ilmenite-type zinc metatitanate [No. 148], Ge substitutional on Zn (Ge_Zn), sublattice concentration 1/8
functional: r²SCAN
cell length a: 5.092 angstrom
c: 13.98 angstrom
average nearest-neighbor distance at the 6-coordinate dopant site: 2.209 angstrom
atomic volume change ΔΩ/Ω0: 1.636 %

enargite Cu3AsS4, Au substitutional on As (Au_As), sublattice concentration 1/4
functional: r²SCAN
cell length a: 7.403 angstrom
b: 6.388 angstrom
c: 6.163 angstrom
average nearest-neighbor distance at the 4-coordinate dopant site: 2.395 angstrom
atomic volume change ΔΩ/Ω0: 0.675 %

Pd14CrTe [No. 123]
functional: r²SCAN
cell length a: 5.588 angstrom
c: 7.816 angstrom

Al5Ga3As8 [No. 25]
functional: r²SCAN
cell length a: 4.014 angstrom
b: 8.025 angstrom
c: 11.34 angstrom

CuAuTeSe3 [No. 11], Bi substitutional on Te (Bi_Te), sublattice concentration 1/8
functional: r²SCAN
cell length a: 4.719 angstrom
b: 7.546 angstrom
c: 8.311 angstrom
average nearest-neighbor distance at the 3-coordinate dopant site: 2.762 angstrom
atomic volume change ΔΩ/Ω0: -0.034 %

B27 titanium monosilicide, Mg substitutional on Si (Mg_Si), doped with 6.25% magnesium
functional: r²SCAN
cell length a: 6.530 angstrom
b: 3.657 angstrom
c: 5.021 angstrom
average nearest-neighbor distance at the 9-coordinate dopant site: 2.679 angstrom
atomic volume change ΔΩ/Ω0: 1.692 %

Ga2ScY2 [No. 127], Hg substitutional on Ga (Hg_Ga), sublattice concentration 1/12
functional: r²SCAN
cell length a: 7.513 angstrom
c: 4.258 angstrom
mean nearest-neighbor distance dNN of the dopant site: 2.700 angstrom
atomic volume change ΔΩ/Ω0: 0.849 %

Sb4O5Cl2 [No. 14], Se substitutional on Cl (Se_Cl), sublattice concentration 1/8
functional: r²SCAN
cell length a: 6.412 angstrom
b: 5.123 angstrom
c: 13.46 angstrom
mean nearest-neighbor distance dNN of the dopant site: 2.825 angstrom
atomic volume change ΔΩ/Ω0: -0.492 %

InCuO3 [No. 160]
functional: r²SCAN
cell length a: 3.402 angstrom
c: 16.85 angstrom
density: 6.675 g/cm³
mean distance to the closest neighbouring atom: 1.928 angstrom
minimum distance between any two atoms: 1.836 angstrom

PtInAgO4 [No. 74], Ga substitutional on In (Ga_In), sublattice concentration 1/4
functional: r²SCAN
cell length a: 6.301 angstrom
b: 6.421 angstrom
c: 9.092 angstrom
average nearest-neighbor distance at the 6-coordinate dopant site: 2.010 angstrom
atomic volume change ΔΩ/Ω0: -2.725 %

SnCoMg [No. 129]
functional: GGA-PBEsol
cell length a: 4.135 angstrom
c: 6.233 angstrom
density: 6.294 g/cm³
mean distance to the closest neighbouring atom: 2.615 angstrom
average bond length from Co to its 12 closest atoms: 2.736 angstrom

Ga7Te10 [No. 155], Ag substitutional on Ga (Ag_Ga) (site 1 of 3), sublattice concentration 1/14
functional: r²SCAN
cell length a: 14.70 angstrom
c: 17.84 angstrom
average nearest-neighbor distance at the 4-coordinate dopant site: 2.730 angstrom
atomic volume change ΔΩ/Ω0: 0.274 %

CuAu-ordered copper indium sulfide [No. 115], Bi substitutional on S (Bi_S), sublattice concentration 1/16
functional: r²SCAN
cell length a: 3.961 angstrom
c: 5.567 angstrom
average nearest-neighbor distance at the 4-coordinate dopant site: 2.729 angstrom
atomic volume change ΔΩ/Ω0: 2.925 %

AgCo [No. 166]
functional: GGA-PBEsol
cell length a: 2.671 angstrom
c: 13.33 angstrom

PtIr3Mo2W2 [No. 25]
functional: r²SCAN
cell length a: 4.448 angstrom
b: 5.513 angstrom
c: 4.856 angstrom

Zr10Si7 [P-31m], Ga substituting for Si (6-fold site), 1 in 21
functional: r²SCAN
cell length a: 8.107 angstrom
c: 5.665 angstrom
average nearest-neighbor distance at the 6-coordinate dopant site: 2.637 angstrom
atomic volume change ΔΩ/Ω0: 0.128 %

RbSbS2 [No. 2], Te substitutional on S (Te_S) (site 1 of 4), sublattice concentration 1/16
functional: HSE06
cell length a: 6.726 angstrom
b: 6.628 angstrom
c: 12.33 angstrom
mean nearest-neighbor distance dNN of the dopant site: 2.776 angstrom
atomic volume change ΔΩ/Ω0: 2.220 %

VCrPd6 [P4/mmm], Cd substituting for Pd (next to 4 Cr and 8 Pd), 1 in 24
functional: GGA-PBEsol
cell length a: 3.869 angstrom
c: 7.636 angstrom
average nearest-neighbor distance at the 12-coordinate dopant site: 2.781 angstrom
atomic volume change ΔΩ/Ω0: 1.022 %

Co3YO6 [No. 12], Ir substitutional on Co (Ir_Co) (site 1 of 2), sublattice concentration 1/9
functional: r²SCAN
cell length a: 4.952 angstrom
b: 8.573 angstrom
c: 5.448 angstrom
average nearest-neighbor distance at the 6-coordinate dopant site: 2.030 angstrom
atomic volume change ΔΩ/Ω0: 2.360 %

cubic Laves phase Co2Ti, Ir substitutional on Co (Ir_Co), sublattice concentration 1/16
functional: r²SCAN
cell length a: 6.624 angstrom
average nearest-neighbor distance at the 6-coordinate dopant site: 2.412 angstrom
atomic volume change ΔΩ/Ω0: 2.069 %

TaSn2 [I4/mcm]
functional: r²SCAN
cell length a: 6.940 angstrom
c: 5.551 angstrom

Ni3RuTi4 [No. 123], Co substitutional on Ni (Co_Ni) (site 2 of 3), sublattice concentration 1/12
functional: r²SCAN
remark: doubtful: the cells may be in different spin or electronic states, so their differences needn't come from the stated change
cell length a: 4.290 angstrom
c: 5.944 angstrom
average nearest-neighbor distance at the 8-coordinate dopant site: 2.612 angstrom
atomic volume change ΔΩ/Ω0: 0.292 %

Ni8PtFe6Mn [No. 107], Co substitutional on Fe (Co_Fe) (site 3 of 6), doped with 8.33% cobalt
functional: GGA-PBEsol
cell length a: 3.531 angstrom
c: 28.47 angstrom
average nearest-neighbor distance at the 12-coordinate dopant site: 2.479 angstrom
atomic volume change ΔΩ/Ω0: -0.303 %

Mg8SrBa3 [No. 160]
functional: r²SCAN
cell length a: 6.577 angstrom
c: 32.20 angstrom

Al6PAsSb4 [No. 1], Si substitutional on P (Si_P), sublattice concentration 1/4
functional: r²SCAN
cell length a: 4.215 angstrom
b: 8.473 angstrom
c: 9.464 angstrom
average nearest-neighbor distance at the 4-coordinate dopant site: 2.454 angstrom
atomic volume change ΔΩ/Ω0: 0.441 %

tetragonal InTe [I4/mcm], In-site Er (4-fold site), 1 in every 16 substituted
functional: GGA-PBEsol
cell length a: 8.246 angstrom
c: 7.149 angstrom
average nearest-neighbor distance at the 4-coordinate dopant site: 2.982 angstrom
atomic volume change ΔΩ/Ω0: -0.446 %

Fe4CoNi2 [Fmm2]
functional: r²SCAN
cell length a: 2.890 angstrom
b: 3.964 angstrom
c: 27.59 angstrom
density: 8.400 g/cm³
mean distance to the closest neighbouring atom: 2.428 angstrom
average bond length from Fe to its 8 closest atoms: 2.456 angstrom

MoTaHf2Si2 [No. 26], vanadium substitutional on Ta, sublattice concentration 1/4
functional: r²SCAN
cell length a: 3.520 angstrom
b: 8.259 angstrom
c: 6.910 angstrom
average nearest-neighbor distance at the 6-coordinate dopant site: 2.595 angstrom
atomic volume change ΔΩ/Ω0: -1.203 %

NiPt9Sc2 [No. 123], Ti substitutional on Sc (Ti_Sc), sublattice concentration 1/4
functional: GGA-PBEsol
cell length a: 3.902 angstrom
c: 11.71 angstrom
average nearest-neighbor distance at the 12-coordinate dopant site: 2.752 angstrom
atomic volume change ΔΩ/Ω0: -0.746 %

PtSn2VSe8 [No. 10], Bi substitutional on Se (Bi_Se) (next to 1 Pt and 2 Sn), sublattice concentration 1/16
functional: r2SCAN+D3(BJ)
cell length a: 5.744 angstrom
b: 3.711 angstrom
c: 13.32 angstrom
average nearest-neighbor distance at the 3-coordinate dopant site: 3.020 angstrom
atomic volume change ΔΩ/Ω0: 1.729 %

CuBS2 [I-42d], Zn substituting for B, 1 in 10
functional: r²SCAN
cell length a: 5.011 angstrom
c: 9.232 angstrom
average nearest-neighbor distance at the 4-coordinate dopant site: 2.251 angstrom
atomic volume change ΔΩ/Ω0: 3.048 %

Pt3Ni2CuAl6 [Cmmm]
functional: r²SCAN
cell length a: 5.784 angstrom
b: 17.47 angstrom
c: 3.178 angstrom